## polar orthorhombic HfO<sub>2</sub> (space group 29) with cation-site Ag at 6.25% and compensating O vacancies on 4.69% of the O sublattice, 0 GPa, Hf<sub>30</sub>Ag<sub>2</sub>O<sub>61</sub> quasirandom supercell, single configuration, single domain, 1-axis on the long axis, 3-axis on the polarization vector as defined from cubic fluorite
DFT-PBEsol results
remark: not checked against measurements
thin-film piezoelectric coefficient d33,f along c, substrate-clamped: -1.91 pm/V